Calculations on a Zn atom (bonded to 3 O and 1 H; to 4 O without the defect; 1.71 Å from the defect) at interstitial H (charge -1; as H on metal; nearest metals Zn at 1.6 Å, Zn at 1.7 Å, In at 2.8 Å, Zn at 2.8 Å and Zn at 3.3 Å) in amorphous oxide of In and Zn in the atomic ratio 1:2 with r2SCAN (remark: such values missed their lab check; a learned potential made the glass; usually not the lowest form at this charge) yield a C_Q (e²qQ/h) of ⁶⁷Zn of 22.7 MHz and an EFG tensor asymmetry of 0.38.

With HSE06 on r2SCAN geometries, we obtain for a Zn atom (with a share of the trapped electrons; neighbours O at 1.96, 2.01 and 2.21 Å; nearest metal Ga at 2.38 Å; 1.82 Å from the defect) at an O vacancy with one H 4.0 Å away (charge -1; as H on metal; the missing O was bonded to 2 Ga and 2 Zn; the metals nearest to the vacant site are Ga at 1.3 Å, Zn at 1.8 Å, Zn at 2.1 Å, Zn at 3.2 Å and Zn at 3.4 Å) in amorphous oxide of Ga and Zn in the atomic ratio 1:1 (remark: such values missed their lab check; a learned potential made the glass; metals trap two of the electrons) a C_Q (e²qQ/h) of ⁶⁷Zn of 22.2 MHz and an EFG tensor asymmetry of 0.74.

Calculations on a Zn atom (bonded to 4 O at 1.89 to 2.09 Å) in amorphous oxide of In and Zn in the atomic ratio 1:5 (quenched, defect-free, sample ID 5) with r2SCAN with semicore states (remark: such values missed their lab check; a learned potential made the glass) yield a C_Q (e²qQ/h) of ⁶⁷Zn of -21.5 MHz.

Calculations on a Zn atom (bonded to 4 O; 2.67 Å from the defect) at interstitial H (charge +1; as a hydroxyl; nearest metals Ga at 2.3 Å, Zn at 2.4 Å, Zn at 2.5 Å, Zn at 2.7 Å and Ga at 2.9 Å) in In-Ga-Zn oxide (amorphous, 1:3:2 metal atomic ratio) with r2SCAN (remark: such values missed their lab check; a learned potential made the glass; includes a lasting rearrangement of the glass) yield a C_Q (e²qQ/h) of ⁶⁷Zn of 31.7 MHz and an EFG tensor asymmetry of 0.71.

With HSE06 on r2SCAN geometries, we obtain for a Zn atom (bonded to 4 O; 3.62 Å from the defect) at an O vacancy holding one H (charge +1; as H on metal; the missing O was bonded to 2 Ga and 1 Zn; nearest metals Zn at 1.9 Å, Ga at 2.0 Å, Ga at 2.4 Å, Zn at 3.2 Å and Ga at 3.3 Å) in amorphous oxide of Ga and Zn in the atomic ratio 1:2 (remark: such values missed their lab check; a learned potential made the glass; the sign means little, as η is near 1) a C_Q (e²qQ/h) of ⁶⁷Zn of 14.2 MHz.

Calculations on a Zn atom (bonded to 4 O; 3.37 Å from the defect) at an O vacancy (charge +2; the missing O was bonded to 4 Zn; nearest metals Zn at 1.5 Å, Zn at 1.9 Å, Zn at 2.8 Å, Zn at 2.9 Å and Zn at 3.0 Å) in amorphous oxide of In and Zn in the atomic ratio 1:3 with r2SCAN (remark: such values missed their lab check; a learned potential made the glass; includes a lasting rearrangement of the glass) yield a C_Q (e²qQ/h) of ⁶⁷Zn of 17.3 MHz and an EFG tensor asymmetry of 0.56.

Calculations on a Zn atom (bonded to 4 O at 1.90 to 2.00 Å) in amorphous oxide of Ga and Zn in the atomic ratio 1:5 (quenched, defect-free, sample ID 7) with LAK on r2SCAN geometries (remark: such values missed their lab check; a learned potential made the glass) yield a C_Q (e²qQ/h) of ⁶⁷Zn of -11.7 MHz.

With LAK on r2SCAN geometries, we obtain for a Zn atom (bonded to 4 O; 3.44 Å from the defect) at an O vacancy holding one H (charge -1; as H on metal; the missing O was bonded to 1 In, 1 Ga and 2 Zn; nearest metals In at 2.0 Å, Zn at 2.0 Å, Zn at 2.1 Å, Ga at 2.2 Å and Zn at 3.4 Å) in amorphous In-Ga-Zn oxide (In:Ga:Zn = 1:1:2) (remark: such values missed their lab check; a learned potential made the glass; metals trap two of the electrons, and in HSE06 such forms are almost never as stable as charge +1) a C_Q (e²qQ/h) of ⁶⁷Zn of -21.1 MHz.

Calculations on a Zn atom (bonded to 4 O at 1.89 to 2.03 Å) in In-Ga-Zn oxide (amorphous, 1:3:6 metal atomic ratio) (quenched, defect-free, sample ID 7) with r2SCAN with semicore states (remark: such values missed their lab check; a learned potential made the glass) yield a C_Q (e²qQ/h) of ⁶⁷Zn of -19.0 MHz.

Calculations on a Zn atom (neighbours O at 1.91, 1.93, 2.00 and 2.03 Å; nearest metal Ga at 2.84 Å; 2.54 Å from the defect) at an O vacancy (charge +2; the missing O was bonded to 3 Ga and 1 Zn; nearest metals Ga at 1.9 Å, Ga at 2.3 Å, Zn at 2.5 Å, Ga at 2.8 Å and Ga at 3.0 Å) in amorphous oxide of Ga and Zn in the atomic ratio 5:1 with r2SCAN (remark: such values missed their lab check; a learned potential made the glass; includes a lasting rearrangement of the glass; the sign means little, as η is near 1) yield a C_Q (e²qQ/h) of ⁶⁷Zn of 18.0 MHz and an EFG tensor asymmetry of 0.96.

Calculations on a Zn atom (bonded to 4 O; 2.31 Å from the defect) at an O vacancy holding two H (charge +2; as one H on metal and a hydroxyl; the missing O was bonded to 1 In and 2 Zn; nearest metals Zn at 1.7 Å, In at 2.1 Å, Zn at 2.5 Å, In at 3.4 Å and In at 3.5 Å) in amorphous oxide of In and Zn in the atomic ratio 2:1 with HSE06 on r2SCAN geometries (remark: such values missed their lab check; a learned potential made the glass; the sign means little, as η is near 1) yield a C_Q (e²qQ/h) of ⁶⁷Zn of 24.9 MHz.

With LAK on r2SCAN geometries, we obtain for a Zn atom (bonded to 4 O; 3.93 Å from the defect) at interstitial H (charge +1; as a hydroxyl; nearest metals Ga at 2.4 Å, Zn at 2.4 Å, Ga at 2.6 Å, Ga at 3.1 Å and Ga at 3.3 Å) in amorphous oxide of Ga and Zn in the atomic ratio 2:1 (remark: such values missed their lab check; a learned potential made the glass) a C_Q (e²qQ/h) of ⁶⁷Zn of -25.5 MHz.

With r2SCAN, we obtain for a Zn atom (bonded to 4 O; 3.19 Å from the defect) at interstitial H (charge +1; as a hydroxyl; nearest metals Zn at 2.2 Å, Zn at 2.4 Å, Zn at 2.4 Å, Zn at 2.5 Å and Zn at 3.2 Å) in In-Ga-Zn oxide (amorphous, 2:1:3 metal atomic ratio) (remark: such values missed their lab check; a learned potential made the glass; includes a lasting rearrangement of the glass) a C_Q (e²qQ/h) of ⁶⁷Zn of -14.3 MHz and an EFG tensor asymmetry of 0.55.

Calculations on a Zn atom (with a share of the trapped electrons; neighbours O at 2.07, 2.14, 2.19 and 2.27 Å; nearest metal Zn at 2.73 Å; 1.46 Å from the defect) at an O vacancy (charge 0; the missing O was bonded to 2 In and 2 Zn; nearest metals Zn at 1.4 Å, Zn at 1.5 Å, In at 2.4 Å, In at 2.6 Å and Zn at 3.6 Å) in In-Ga-Zn oxide (amorphous, 3:1:1 metal atomic ratio) with LAK on r2SCAN geometries (remark: such values missed their lab check; a learned potential made the glass; the sign means little, as η is near 1) yield a C_Q (e²qQ/h) of ⁶⁷Zn of -9.8 MHz and an EFG tensor asymmetry of 0.77.

With HSE06 on r2SCAN geometries, we obtain for a Zn atom (bonded to 4 O; 3.05 Å from the defect) (the higher in coupling of 2 such) at interstitial H (charge +1; as a hydroxyl; nearest metals In at 2.6 Å, In at 2.7 Å, In at 2.8 Å, Zn at 3.0 Å and In at 3.1 Å) in amorphous oxide of In and Zn in the atomic ratio 1:1 (remark: such values missed their lab check; a learned potential made the glass) a C_Q (e²qQ/h) of ⁶⁷Zn of 21.4 MHz.

With r2SCAN, we obtain for a Zn atom (bonded to 4 O; 3.92 Å from the defect) at an O vacancy (charge +2; the missing O was bonded to 1 Ga and 3 Zn; nearest metals Ga at 1.8 Å, Zn at 2.0 Å, Zn at 2.3 Å, Zn at 2.5 Å and Ga at 2.9 Å) in In-Ga-Zn oxide (amorphous, 1:1:4 metal atomic ratio) (remark: such values missed their lab check; a learned potential made the glass; the sign means little, as η is near 1) a C_Q (e²qQ/h) of ⁶⁷Zn of -10.8 MHz and an EFG tensor asymmetry of 0.94.

With LAK on r2SCAN geometries, we obtain for a Zn atom (bonded to 4 O; 3.93 Å from the defect) at an O vacancy holding one H (charge -1; as H on metal; the missing O was bonded to 2 In and 1 Ga; nearest metals Ga at 1.6 Å, In at 1.7 Å, In at 2.4 Å, Zn at 3.3 Å and Zn at 3.7 Å) in In-Ga-Zn oxide (amorphous, 5:1:6 metal atomic ratio) (remark: such values missed their lab check; a learned potential made the glass; it may ionize in a larger cell; metals trap two of the electrons, and in HSE06 such forms are almost never as stable as charge +1) a C_Q (e²qQ/h) of ⁶⁷Zn of 26.2 MHz.

Calculations on a Zn atom (bonded to 5 O; to 4 O without the defect; 2.50 Å from the defect) at interstitial H (charge +1; as a hydroxyl; nearest metals Zn at 2.5 Å, In at 2.6 Å, In at 2.6 Å, In at 3.0 Å and Zn at 3.2 Å) in amorphous oxide of In and Zn in the atomic ratio 5:1 with LAK on r2SCAN geometries (remark: such values missed their lab check; a learned potential made the glass) yield a C_Q (e²qQ/h) of ⁶⁷Zn of 16.2 MHz.

With HSE06 on r2SCAN geometries, we obtain for a Zn atom (bonded to 4 O; 2.70 Å from the defect) at an O vacancy holding one H (charge -1; as H on metal; the missing O was bonded to 1 In and 2 Ga; nearest metals Ga at 1.9 Å, In at 2.0 Å, Ga at 2.5 Å, Zn at 2.7 Å and In at 3.1 Å) in In-Ga-Zn oxide (amorphous, 1:2:1 metal atomic ratio) (remark: such values missed their lab check; a learned potential made the glass; metals trap two of the electrons, and in HSE06 such forms are almost never as stable as charge +1; includes a lasting rearrangement of the glass) a C_Q (e²qQ/h) of ⁶⁷Zn of 13.2 MHz.